{"compound": "a-GaZnO (Ga:Zn = 1:2)", "system": "Zn atom (bonded to 4 O; 3.76 Å from the defect) at an O vacancy (charge 0; the missing O was bonded to 1 Ga and 2 Zn; nearest metals Ga at 1.5 Å, Zn at 1.5 Å, Zn at 1.9 Å, Ga at 3.0 Å and Zn at 3.3 Å)", "method": "r²SCAN", "remark": "such values missed their lab check; a learned potential made the glass", "quadrupole coupling C_Q of ⁶⁷Zn [MHz]": 14.1, "field-gradient asymmetry η": 0.61}
{"compound": "a-GaZnO (Ga:Zn = 1:1)", "system": "Zn atom (bonded to 4 O; 3.30 Å from the defect) at an O vacancy (charge +2; the missing O was bonded to 2 Ga and 1 Zn; nearest metals Zn at 2.0 Å, Ga at 2.2 Å, Ga at 2.9 Å, Zn at 3.3 Å and Ga at 3.5 Å)", "method": "LAK on r2SCAN geometries", "remark": "such values missed their lab check; a learned potential made the glass", "quadrupole coupling C_Q of ⁶⁷Zn [MHz]": 25.1}
{"compound": "a-GaZnO (Ga:Zn = 1:5)", "system": "Zn atom (bonded to 5 O; 4.00 Å from the defect) at an O vacancy (charge +2; the missing O was bonded to 1 Ga and 2 Zn; nearest metals Ga at 2.4 Å, Zn at 2.7 Å, Zn at 2.7 Å, Zn at 2.7 Å and Zn at 2.8 Å)", "method": "LAK on r2SCAN geometries", "remark": "such values missed their lab check; a learned potential made the glass", "quadrupole coupling C_Q of ⁶⁷Zn [MHz]": -21.1}
{"compound": "amorphous oxide with a metal composition of In:Ga:Zn = 1:1:2", "system": "Zn atom (bonded to 4 O; 3.40 Å from the defect) at an O vacancy with one H 2.1 Å away (charge -1; as H on metal; the missing O was bonded to 1 Ga and 3 Zn; the metals nearest to the vacant site are Ga at 1.5 Å, Zn at 1.7 Å, Zn at 1.8 Å, Zn at 2.0 Å and Zn at 3.3 Å)", "method": "LAK on r2SCAN geometries", "remark": "such values missed their lab check; a learned potential made the glass; it may ionize in a larger cell; metals trap two of the electrons, and in HSE06 such forms are almost never as stable as charge +1", "quadrupole coupling C_Q of ⁶⁷Zn [MHz]": -29.3}
{"compound": "a-GaZnO (Ga:Zn = 2:1)", "system": "Zn atom (bonded to 4 O at 1.90 to 2.04 Å), defect-free, melt-quenched sample 7", "method": "r2SCAN with semicore states", "remark": "such values missed their lab check; a learned potential made the glass", "quadrupole coupling C_Q of ⁶⁷Zn [MHz]": 25.8}
{"compound": "amorphous oxide with a metal composition of In:Ga:Zn = 5:1:6", "system": "Zn atom (bonded to 4 O; 2.44 Å from the defect) at interstitial H (charge +1; as a hydroxyl; nearest metals Zn at 2.4 Å, Ga at 2.5 Å, In at 2.7 Å, In at 2.7 Å and In at 3.0 Å)", "method": "LAK on r2SCAN geometries", "remark": "such values missed their lab check; a learned potential made the glass; includes a lasting rearrangement of the glass", "quadrupole coupling C_Q of ⁶⁷Zn [MHz]": 14.3}
{"compound": "amorphous oxide with a metal composition of In:Ga:Zn = 3:2:1", "system": "Zn atom (bonded to 5 O; 3.73 Å from the defect) at interstitial H (charge -1; as H on metal; nearest metals Ga at 1.6 Å, Zn at 1.8 Å, Ga at 2.9 Å, Ga at 3.2 Å and In at 3.4 Å)", "method": "HSE06 on r2SCAN geometries", "remark": "such values missed their lab check; a learned potential made the glass; usually not the lowest form at this charge", "quadrupole coupling C_Q of ⁶⁷Zn [MHz]": 22.4}
{"compound": "a-InZnO (In:Zn = 1:3)", "system": "Zn atom (bonded to 4 O; 3.66 Å from the defect) (the higher in coupling of 2 such) at interstitial H (charge +1; as a hydroxyl; nearest metals Zn at 2.3 Å, Zn at 2.4 Å, Zn at 2.5 Å, Zn at 2.8 Å and In at 3.3 Å)", "method": "r²SCAN", "remark": "such values missed their lab check; a learned potential made the glass; includes a lasting rearrangement of the glass", "quadrupole coupling C_Q of ⁶⁷Zn [MHz]": 24.1, "field-gradient asymmetry η": 0.17}
{"compound": "amorphous oxide with a metal composition of In:Ga:Zn = 2:1:3", "system": "Zn atom (bonded to 5 O; to 4 O without the defect; 2.84 Å from the defect) at interstitial H (charge -1; as a hydroxyl; nearest metals Zn at 2.3 Å, Zn at 2.3 Å, Zn at 2.5 Å, Zn at 2.6 Å and Zn at 2.8 Å)", "method": "LAK on r2SCAN geometries", "remark": "such values missed their lab check; a learned potential made the glass; metals trap two of the electrons, and in HSE06 such forms are almost never as stable as charge +1; includes a lasting rearrangement of the glass", "quadrupole coupling C_Q of ⁶⁷Zn [MHz]": -24.8}
{"compound": "amorphous oxide with a metal composition of In:Ga:Zn = 1:1:4", "system": "Zn atom (bonded to 3 O; to 4 O without the defect; 1.90 Å from the defect) at an O vacancy (charge 0; the missing O was bonded to 4 Zn; nearest metals Zn at 1.6 Å, Zn at 1.9 Å, Zn at 1.9 Å, Zn at 3.0 Å and In at 3.6 Å)", "method": "LAK on r2SCAN geometries", "remark": "such values missed their lab check; a learned potential made the glass", "quadrupole coupling C_Q of ⁶⁷Zn [MHz]": -8.0}
{"compound": "amorphous oxide with a metal composition of In:Ga:Zn = 10:1:1", "system": "Zn atom (bonded to 5 O; 3.36 Å from the defect) at interstitial H (charge +1; as a hydroxyl; nearest metals In at 2.5 Å, In at 2.6 Å, In at 2.6 Å, In at 2.7 Å and In at 3.2 Å)", "method": "r²SCAN", "remark": "such values missed their lab check; a learned potential made the glass", "quadrupole coupling C_Q of ⁶⁷Zn [MHz]": -16.3, "field-gradient asymmetry η": 0.34}
{"compound": "amorphous In-Ga-Zn oxide (In:Ga:Zn = 1:3:6)", "system": "Zn atom (bonded to 4 O; 3.89 Å from the defect) at interstitial H (charge -1; as H on metal; nearest metals Zn at 1.7 Å, Zn at 1.8 Å, Zn at 1.9 Å, Zn at 2.4 Å and Ga at 3.1 Å)", "method": "r²SCAN", "remark": "such values missed their lab check; a learned potential made the glass; usually not the lowest form at this charge; includes a lasting rearrangement of the glass", "quadrupole coupling C_Q of ⁶⁷Zn [MHz]": -15.9, "field-gradient asymmetry η": 0.42}